Relaxed structures from a DFT study of a free-standing (110) film of 6 cation layers cut from rutile (P42/mnm) TiO2; 2×1 cell, bare, doped with 2 Dy for Ti and 1 O vacancy per 38 Å² cell

They can include metastable forms, forms that only their symmetry keeps from distorting, and reference structures, such as a clean host or a free molecule. Many lattices were held, and may come from another functional. Learned potentials proposed many of the starting structures, and made any amorphous part.

A film (2 Dy, 47 O and 22 Ti atoms), relaxed in r2SCAN+rVV10:
71
Lattice="5.9013 0 0 0 6.4826 0 0 0 33" pbc="T T F"
O 0.082 3.19 6.981
O 3.033 3.19 6.981
Ti 1.557 3.194 8.041
Ti 4.508 3.194 8.041
O 1.557 1.171 8.133
O 4.509 1.171 8.133
O 1.557 5.215 8.126
O 4.509 5.215 8.126
Ti 0.082 6.433 8.46
Ti 3.033 6.434 8.466
O 0.083 3.192 9.528
O 3.033 3.192 9.529
O 0.083 6.423 10.256
O 3.034 6.423 10.255
Ti 0.083 3.167 11.356
Ti 3.033 3.168 11.358
O 1.559 1.894 11.51
O 4.509 1.894 11.51
O 1.558 4.47 11.519
O 4.508 4.47 11.519
Ti 1.551 6.402 11.647
Ti 4.517 6.402 11.648
O 0.083 6.425 12.802
O 3.034 6.426 12.806
O 0.084 3.179 13.512
O 3.034 3.178 13.515
Ti 1.552 3.18 14.715
Ti 4.51 3.179 14.716
O 1.563 1.195 14.786
O 4.507 1.195 14.785
O 1.564 5.163 14.781
O 4.506 5.163 14.78
Ti 3.034 6.42 14.838
Ti 0.083 6.421 14.931
O 0.085 3.179 16.056
O 3.037 3.179 16.069
O 0.082 6.411 16.782
O 3.037 6.414 16.774
O 1.564 1.893 18.033
O 4.51 1.895 18.04
Ti 0.08 3.162 17.994
Ti 3.035 3.156 17.98
O 4.512 4.448 18.047
O 1.56 4.451 18.038
Ti 1.613 6.395 18.073
Ti 4.449 6.396 18.085
O 0.084 6.432 19.317
O 3.032 6.401 19.297
O 0.103 3.172 19.99
O 3.026 3.165 20.045
Ti 0.074 6.449 21.128
Ti 1.481 3.19 21.196
O 1.547 1.176 21.404
O 4.491 1.174 21.374
Ti 4.379 3.177 21.422
O 1.507 5.16 21.371
O 4.56 5.165 21.397
Ti 3.028 6.39 21.636
O 0.07 3.071 22.508
O 3.061 3.256 22.665
O 3.055 6.337 23.414
O 5.681 1.037 24.15
O 0.704 4.75 24.204
Ti 0.221 2.883 24.4
Dy 2.944 4.558 24.845
Dy 3.438 1.195 25.124
Ti 0.267 6.137 25.236
O 1.788 2.675 25.31
O 4.587 3.107 25.329
O 4.53 5.916 25.963
O 1.886 6.268 26.019

A film (2 Dy, 47 O and 22 Ti atoms), relaxed in r2SCAN+rVV10:
71
Lattice="5.9013 0 0 0 6.4826 0 0 0 33" pbc="T T F"
O 0.085 3.125 6.982
O 3.036 3.125 6.982
Ti 1.561 3.124 8.042
Ti 4.51 3.124 8.042
O 1.56 1.102 8.128
O 4.512 1.103 8.128
O 1.56 5.146 8.132
O 4.513 5.146 8.131
Ti 0.085 6.366 8.46
Ti 3.036 6.366 8.466
O 0.086 3.126 9.529
O 3.036 3.126 9.53
O 0.085 6.371 10.256
O 3.036 6.371 10.256
Ti 0.087 3.133 11.357
Ti 3.037 3.133 11.361
O 1.562 1.842 11.517
O 4.512 1.842 11.517
O 1.561 4.418 11.513
O 4.511 4.418 11.513
Ti 1.553 6.376 11.647
Ti 4.52 6.376 11.648
O 0.086 6.371 12.802
O 3.036 6.37 12.806
O 0.086 3.131 13.513
O 3.037 3.131 13.517
Ti 1.555 3.131 14.717
Ti 4.516 3.13 14.718
O 1.565 1.146 14.783
O 4.507 1.146 14.782
O 1.565 5.115 14.785
O 4.508 5.115 14.784
Ti 3.037 6.375 14.836
Ti 0.086 6.368 14.931
O 0.087 3.13 16.058
O 3.038 3.131 16.07
O 0.084 6.375 16.782
O 3.04 6.372 16.774
O 1.564 1.854 18.039
O 4.514 1.856 18.046
Ti 0.085 3.138 18.005
Ti 3.039 3.146 17.978
O 1.565 4.411 18.038
O 4.512 4.409 18.045
Ti 1.617 6.386 18.073
Ti 4.453 6.387 18.083
O 0.087 6.358 19.316
O 3.034 6.384 19.297
O 0.106 3.124 19.995
O 3.034 3.135 20.045
Ti 0.083 6.338 21.125
Ti 1.486 3.119 21.218
O 1.498 1.137 21.404
O 4.545 1.133 21.37
Ti 4.38 3.109 21.405
O 1.56 5.122 21.37
O 4.511 5.124 21.406
Ti 3.035 6.384 21.634
O 0.09 3.223 22.513
O 3.057 3.047 22.658
O 3.025 6.429 23.413
O 5.417 1.507 24.203
O 0.433 5.222 24.172
Ti 5.896 3.375 24.41
Dy 3.171 1.699 24.859
Dy 2.68 5.062 25.115
Ti 5.856 0.126 25.247
O 1.536 3.149 25.331
O 4.332 3.58 25.325
O 1.593 0.338 25.978
O 4.231 6.472 26.018

A film (2 Dy, 47 O and 22 Ti atoms), relaxed in r2SCAN+rVV10:
71
Lattice="5.9013 0 0 0 6.4826 0 0 0 33.1" pbc="T T F"
O 0.094 3.126 6.994
O 3.045 3.126 6.994
O 1.57 1.103 8.139
O 4.522 1.103 8.139
Ti 1.569 3.124 8.054
Ti 4.519 3.124 8.054
O 1.57 5.147 8.145
O 4.522 5.147 8.145
Ti 0.096 6.366 8.471
Ti 3.046 6.366 8.477
O 0.096 3.126 9.541
O 3.047 3.126 9.541
O 0.098 6.375 10.267
O 3.048 6.375 10.266
Ti 0.098 3.14 11.37
Ti 3.049 3.14 11.37
O 1.574 1.846 11.53
O 4.524 1.846 11.53
O 1.574 4.422 11.523
O 4.524 4.422 11.523
Ti 1.566 6.384 11.658
Ti 4.534 6.384 11.658
O 0.099 6.373 12.814
O 3.05 6.374 12.816
O 0.101 3.138 13.529
O 3.051 3.137 13.532
Ti 1.565 3.136 14.736
Ti 4.52 3.136 14.736
O 1.581 1.151 14.795
O 4.525 1.151 14.794
O 1.582 5.121 14.798
O 4.525 5.121 14.797
Ti 3.052 6.378 14.844
Ti 0.102 6.375 14.941
O 0.105 3.137 16.077
O 3.056 3.137 16.091
O 0.107 6.38 16.792
O 3.058 6.383 16.782
Ti 0.113 3.151 18.015
Ti 3.057 3.154 18.014
O 1.586 1.865 18.06
O 4.535 1.862 18.058
O 1.587 4.417 18.059
O 4.534 4.42 18.058
Ti 1.643 6.398 18.088
Ti 4.481 6.399 18.08
O 0.111 6.38 19.316
O 3.057 6.381 19.305
O 0.11 3.136 20.009
O 3.076 3.135 20.082
Ti 0.108 6.378 21.125
Ti 4.651 3.136 21.213
O 1.562 1.144 21.395
O 4.566 1.145 21.369
O 1.559 5.122 21.394
O 4.57 5.122 21.369
Ti 1.745 3.135 21.48
Ti 3.062 6.374 21.598
O 0.149 3.124 22.54
O 3.064 3.14 22.747
O 3.003 6.369 23.364
O 5.394 1.278 24.14
O 5.391 4.947 24.14
Ti 5.81 3.112 24.461
Dy 3.066 4.771 24.933
Dy 3.067 1.449 24.958
O 1.525 3.111 25.229
Ti 5.781 6.352 25.191
O 4.345 3.114 25.605
O 1.602 6.347 25.739
O 4.228 6.35 26.106

A film (2 Dy, 47 O and 22 Ti atoms), relaxed in r2SCAN+rVV10:
71
Lattice="5.9013 0 0 0 6.4826 0 0 0 33.8" pbc="T T F"
O 2.786 3.103 6.98
O 5.737 3.103 6.977
Ti 1.309 3.106 8.038
Ti 4.264 3.106 8.037
O 1.311 1.084 8.145
O 4.262 1.084 8.145
O 1.311 5.125 8.138
O 4.262 5.125 8.138
Ti 2.787 6.346 8.479
Ti 5.737 6.346 8.48
O 2.786 3.104 9.523
O 5.737 3.104 9.532
O 2.788 6.336 10.269
O 5.738 6.336 10.271
Ti 2.787 3.089 11.337
Ti 5.734 3.088 11.363
O 1.314 1.81 11.519
O 4.26 1.811 11.52
O 1.314 4.38 11.527
O 4.259 4.38 11.528
Ti 1.313 6.327 11.67
Ti 4.262 6.326 11.674
O 2.788 6.338 12.823
O 5.739 6.337 12.821
O 2.781 3.088 13.523
O 5.737 3.089 13.533
Ti 1.278 3.089 14.653
O 1.311 1.112 14.805
O 4.268 1.11 14.815
Ti 4.157 3.089 14.783
O 1.313 5.067 14.799
O 4.267 5.07 14.809
Ti 2.786 6.33 14.937
Ti 5.748 6.329 14.929
O 2.825 3.09 16.109
O 5.745 3.091 16.087
O 2.776 6.336 16.794
O 5.773 6.327 16.801
Ti 5.774 3.107 17.867
Ti 4.267 6.449 17.999
O 4.302 1.832 18.122
O 1.306 4.338 18.085
O 1.296 1.817 18.187
Ti 2.775 3.079 18.173
O 4.325 4.332 18.234
Ti 1.299 6.317 18.318
O 2.857 6.226 19.29
O 5.682 6.238 19.343
O 2.805 3.194 20.06
Dy 4.212 4.885 20.631
O 5.88 3.403 20.686
Ti 1.54 3.248 21.465
O 4.093 0.28 21.74
O 1.483 1.388 21.807
O 2.216 4.992 21.873
Ti 2.486 0.097 22.683
Dy 5.37 1.484 22.972
O 3.748 3.124 23.247
O 0.752 3.368 23.358
O 0.972 0.165 24.065
O 3.673 0.244 24.231
Ti 3.675 3.341 24.971
Ti 0.776 3.517 25.1
O 5.204 2.094 25.291
O 2.256 4.657 25.379
O 2.186 2.206 25.545
O 5.116 4.609 25.453
Ti 2.106 0.234 25.682
Ti 5.007 0.071 25.765
O 0.66 0.129 26.737
O 3.622 0.147 26.823

A film (2 Dy, 47 O and 22 Ti atoms), relaxed in r2SCAN+rVV10:
71
Lattice="5.9013 0 0 0 6.4826 0 0 0 33.7" pbc="T T F"
O 2.475 3.023 7.048
O 5.426 3.022 7.008
Ti 0.974 3.029 8.089
Ti 3.967 3.029 8.08
O 1.003 1.01 8.18
O 3.951 1.01 8.169
O 1.002 5.047 8.16
O 3.952 5.046 8.153
Ti 2.482 6.265 8.491
Ti 5.424 6.267 8.499
O 2.475 3.035 9.564
O 5.438 3.035 9.602
O 2.501 6.252 10.279
O 5.411 6.257 10.279
Ti 2.503 3.038 11.323
Ti 5.406 3.033 11.512
O 3.924 1.73 11.634
O 1.033 1.752 11.585
O 3.928 4.289 11.565
Ti 1.006 6.393 11.582
O 1.053 4.266 11.713
Ti 3.937 6.26 11.819
O 2.411 6.162 12.839
O 5.487 6.158 12.782
O 5.421 3.092 13.502
O 2.581 3.231 14.145
Dy 0.937 4.69 14.134
Ti 4.179 3.138 14.895
O 0.82 0.159 15.141
O 4.097 1.263 15.181
O 4.796 4.91 15.262
Ti 5.112 0.006 16.03
Dy 2.073 1.483 16.319
O 0.502 3.102 16.625
O 3.44 3.239 16.788
O 3.556 0.098 17.478
O 0.389 0.166 17.599
Ti 0.432 3.304 18.394
O 1.935 1.995 18.624
Ti 3.437 3.412 18.579
O 1.883 4.589 18.708
O 4.908 4.598 18.697
O 4.867 2.077 18.834
Ti 4.777 0.17 18.951
Ti 1.811 6.482 19.051
O 3.333 0.058 20.123
O 0.418 0.054 20.163
O 0.441 3.312 20.776
O 3.366 3.333 20.753
Ti 1.896 3.31 21.918
Ti 4.862 3.312 21.895
O 1.897 1.35 22.121
O 4.842 1.351 22.103
O 1.895 5.274 22.13
O 4.845 5.273 22.115
Ti 0.417 0.069 22.34
Ti 3.368 0.069 22.338
O 0.416 3.309 23.337
O 3.382 3.307 23.336
O 0.416 0.072 24.144
O 3.373 0.071 24.141
Ti 0.42 3.308 25.125
Ti 3.373 3.307 25.119
O 1.896 2.085 25.477
O 4.847 2.085 25.482
O 1.896 4.533 25.475
O 4.847 4.532 25.48
Ti 1.896 0.066 25.633
Ti 4.848 0.066 25.635
O 0.422 0.066 26.692
O 3.37 0.067 26.69

A film (2 Dy, 47 O and 22 Ti atoms), relaxed in r2SCAN+rVV10:
71
Lattice="5.9013 0 0 0 6.4826 0 0 0 33.8" pbc="T T F"
O 0.5 3.813 7.006
O 3.446 3.812 7.003
Ti 1.969 3.825 8.062
Ti 4.917 3.826 8.062
O 4.932 5.846 8.148
O 1.977 1.808 8.196
O 4.915 1.808 8.197
O 1.96 5.844 8.151
Ti 0.494 0.594 8.516
Ti 3.441 0.562 8.51
O 0.5 3.815 9.564
O 3.471 3.873 9.553
O 3.428 0.504 10.291
O 0.491 0.561 10.305
O 2.017 2.507 11.428
Ti 0.528 3.742 11.379
Ti 3.447 3.793 11.373
Ti 4.899 0.443 11.634
O 4.915 2.536 11.626
O 1.952 5.096 11.633
O 4.961 5.069 11.607
Ti 1.939 0.555 11.803
O 3.459 0.715 12.834
O 0.409 0.65 12.876
O 0.728 3.387 13.505
O 3.471 3.802 13.491
Dy 4.902 2.209 14.288
Ti 2.078 3.798 14.571
O 1.565 5.534 15.152
O 4.122 0.122 15.269
O 2.87 2.438 15.661
O 0.546 1.218 15.893
O 5.427 3.935 15.882
Ti 5.616 5.774 15.872
Ti 2.36 0.603 15.981
O 2.581 6.252 17.579
O 5.558 6.032 17.686
Dy 5.602 2.853 17.835
O 3.989 1.596 18.711
O 1.29 4.169 18.698
O 3.972 4.179 18.719
O 1.268 1.588 18.79
Ti 1.155 6.109 19.047
Ti 4.08 6.097 19.003
Ti 2.639 2.874 19.122
O 2.622 6.092 20.226
O 5.554 6.131 20.208
O 2.628 2.893 20.98
O 5.57 2.893 21.021
Ti 1.095 2.89 22.138
Ti 4.15 2.891 22.148
O 1.149 0.928 22.246
O 4.09 0.928 22.253
O 1.144 4.844 22.254
O 4.096 4.844 22.262
Ti 2.62 6.127 22.424
Ti 5.569 6.133 22.413
O 2.619 2.884 23.539
O 5.575 2.88 23.543
O 2.618 6.125 24.249
O 5.572 6.131 24.241
Ti 2.621 2.883 25.312
Ti 5.572 2.88 25.349
O 1.142 1.662 25.663
O 4.1 1.662 25.661
O 1.141 4.103 25.66
O 4.102 4.103 25.657
Ti 1.146 6.123 25.739
Ti 4.097 6.123 25.739
O 2.621 6.122 26.797
O 5.571 6.122 26.797
